Within HSE06 (relaxed in HSE06), interstitial O in amorphous InGaZnO4 (at a site where it rests at charge 0 as a peroxide ion, with O bonded to Zn at 1.94 Å, In at 2.19 Å, and O bonded to In at 2.16 Å, In at 2.20 Å, In at 2.30 Å) (remark: a learned potential made the glass; not checked against measurements, and a related check on crystals missed; the RPA puts such levels lower in energy; one site in one model) is found to have a (0/-2) thermodynamic transition level below the conduction band edge of 0.75 eV.

Within DD-PBE0, N_O in amorphous In-Ga-Zn-O (In:Ga:Zn = 3:2:1) (O site, original bond lengths 1.82 Å (Ga), 1.88 Å (Zn), 2.14 Å (In)) (remark: a learned potential made the glass; not checked against measurements, and a related check on crystals missed; a single hole may be bound too weakly; one site in one model) is found to have a (+1/0) thermodynamic transition level below the conduction band edge of 0.29 eV, a (0/-1) thermodynamic transition level below the conduction band edge of 0.38 eV, a (+1/0) thermodynamic transition level above the valence band edge of 2.99 eV and a (0/-1) thermodynamic transition level above the valence band edge of 2.90 eV.

Within DD-PBE0, an interstitial O₂ molecule in amorphous In-Ga-Zn oxide (In:Ga:Zn = 2:3:1) (void-edge site that at charge 0 holds triplet O₂ bound end-on to In, O–In = 2.56 Å, distal O not bonded to a metal) (remark: a learned potential made the glass; not checked against measurements, and a related check on crystals missed; one site in one model) is found to have a (0/-2) thermodynamic transition level below the conduction band edge of 1.09 eV, a (0/-1) thermodynamic transition level below the conduction band edge of 0.98 eV and a (-1/-2) thermodynamic transition level below the conduction band edge of 1.19 eV.

a single F-for-O substitution in amorphous-phase Ga₂O₃ (O site, first coordination shell in the undefected structure: 3 Ga at 1.83, 1.93, 1.95 Å) was studied in HSE06 (relaxed in HSE06) (remark: a learned potential made the glass; not checked against measurements; one site in one model), where its (+1/-1) thermodynamic transition level below the conduction band edge equals -0.32 eV.

Within HISS, the N_O defect in a-In-Zn-O (In/Zn = 1/1) (O site originally coordinated by Zn (1.95 Å) and two In (2.05 and 2.11 Å)) (remark: a learned potential made the glass; not checked against measurements, and a related check on crystals missed; one site in one model) is found to have a (+1/-1) thermodynamic transition level below the conduction band edge of 0.54 eV and a (+1/-1) thermodynamic transition level above the valence band edge of 2.43 eV.

the N_O defect in a-In-Zn-O (In/Zn = 5/1) (O site, first shell in the undefected cell: 2 Zn at 1.97, 2.01 Å + 2 In at 2.16, 2.18 Å) was studied in DD-PBE0 (remark: a learned potential made the glass; not checked against measurements, and a related check on crystals missed; a single hole may be bound too weakly; one site in one model), where its (+1/0) thermodynamic transition level below the conduction band edge equals 0.38 eV, its (0/-1) thermodynamic transition level below the conduction band edge equals 0.82 eV, its (+1/0) thermodynamic transition level above the valence band edge equals 2.04 eV and its (0/-1) thermodynamic transition level above the valence band edge equals 1.59 eV.

H_N defect in a freestanding h-BN monolayer was studied in dielectric-dependent range-separated hybrid r²SCAN (remark: the conduction band edge is a weakly bound state; such values missed their lab check), where its (+2/+1) thermodynamic transition level below the conduction band edge equals 7.06 eV, its (+1/0) thermodynamic transition level below the conduction band edge equals 6.24 eV and its (0/-1) thermodynamic transition level below the conduction band edge equals 0.96 eV.

Within DFT-r2SCAN, the +2 charge state of a peroxide created by self-trapping of holes in a-Ga-Zn-O (Ga-to-Zn ratio of 5 to 1) (on atoms within a few Å of an O site at the top of the valence band, originally bonded to Ga at 1.75 Å, Ga at 1.79 Å) (remark: a learned potential made the glass; not checked against measurements, and a related check on crystals missed; one site in one model; the holes would rather be in the valence band) is found to have a (+2/0) thermodynamic transition level below the conduction band edge of 2.19 eV and a (+2/0) thermodynamic transition level above the valence band edge of -0.03 eV.

N_O in amorphous In-Ga-Zn-O (In:Ga:Zn = 3:1:2) (O site, first coordination shell in the undefected structure: 3 In at 2.08, 2.09, 2.12 Å) was studied in HSE06 (relaxed in HSE06) (remark: a learned potential made the glass; not checked against measurements, and a related check on crystals missed; one site in one model), where its (+1/0) thermodynamic transition level below the conduction band edge equals 0.91 eV, its (0/-1) thermodynamic transition level below the conduction band edge equals 0.27 eV, its (+1/-1) thermodynamic transition level above the valence band edge equals 1.63 eV, its (+1/0) thermodynamic transition level above the valence band edge equals 1.31 eV and its (0/-1) thermodynamic transition level above the valence band edge equals 1.96 eV.

Cl on O's site in amorphous In-Ga-Zn oxide (In:Ga:Zn = 1:1:2) (at an O site originally bonded to Zn at 1.98 Å, In at 2.11 Å, Zn at 2.13 Å, In at 2.21 Å) was studied in HSE06 (relaxed in HSE06) (remark: a learned potential made the glass; not checked against measurements; one site in one model), where its (+1/-1) thermodynamic transition level below the conduction band edge equals -1.34 eV.

Within DD-PBE0, oxygen interstitial defect in amorphous In-Ga-Zn oxide of metal composition In:Ga:Zn = 1:2:1 (site where the defect of charge 0 relaxes into a peroxide species, one O with Ga and Zn neighbors at 1.97 and 2.06 Å, its partner with In neighbors at 2.15 and 2.16 Å) (remark: a learned potential made the glass; not checked against measurements, and a related check on crystals missed; one site in one model) is found to have a (0/-2) thermodynamic transition level below the conduction band edge of 1.26 eV and a (0/-2) thermodynamic transition level above the valence band edge of 2.55 eV.

interstitial H in amorphous In-Ga-Zn oxide (In:Ga:Zn = 10:1:1) (177-atom sample no. 6) was studied in DFT-HSE06 (remark: a learned potential made the glass; not checked against measurements; the RPA puts such levels lower in energy), where its conduction band minimum minus the (+1/-1) transition level from the lowest formation energy over sites in each charge state (only the hydride included for -1) equals -1.15 eV and its Ec − E(+1/-1), lowest-energy site for each charge state equals -1.15 eV.